formula; space group; system; functional; remark; result
In₃Ag₂Co₂Sb₃; P3m1; at 8 GPa; AM05; -; mean atomic volume 19 Å^3/atom
SrLa₂PbO₆; R3̄; -; DFT-PBEsol; without LO-TO splitting; highest phonon wavenumber at q = 0 (without LO–TO splitting) 545 cm⁻¹
HfAuGa; P6̄2m; -; AM05; -; mean atomic volume 18 Å^3/atom
Lu₂ScInN; P4/mmm; -; DFT-PBEsol; -; bulk modulus B 107 GPa
V₃NbW₂Ag₂; Pmm2; at 3 GPa; DFT (r2SCAN); -; density of states within about 0.2 eV of the Fermi energy 1.003 states/eV per atom
GeSi8C; R3m; on the lattice of SnSi8C; DFT-PBEsol; -; bulk modulus B 79 GPa
ScNi₅; P6/mmm; +6.75% shear strain between [1-100] and [11-20]; r2SCAN+rVV10; -; "density of states within about 0.2 eV of the Fermi energy 0.731 states/eV per atom; spin polarization ratio near the Fermi energy -50.71 %; maximum spin magnetic moment on a single atom 0.476 μ_B"
Rb3NbSe2Te2; Fmm2; -; TM; doubtful: it includes the strain energy of another functional's geometry; E_f -1.0 eV/atom
Ti5Mn4Cu; P4/mmm; -; MACE-MPA-0 (machine-learned potential); without LO-TO splitting; highest phonon wavenumber at q = 0 (without LO–TO splitting) 267 cm⁻¹
Sr4PBiO; I4mm; -; DFT-PBEsol; -; mean atomic volume 29 Å^3/atom
calcium zirconium oxide; P4/mbm; -; hybrid DFT (HSE06); -; calculated band gap Eg 4.9 eV
Mn₂Ga₃; P3̄m1; -2.4% biaxial strain in the (0001) plane; DFT-PBEsol; -; "density of states within about 0.2 eV of the Fermi energy 0.626 states/eV per atom; spin polarization ratio near the Fermi energy 26.81 %; maximum spin magnetic moment on a single atom 1.614 μ_B; magnetocrystalline anisotropy energy (MAE, easy axis positive) 0.028 meV/atom; MAE per unit volume (positive for easy-axis anisotropy) 0.325 MJ/m³; local orbital moment on the most magnetic species 0.021 μ_B"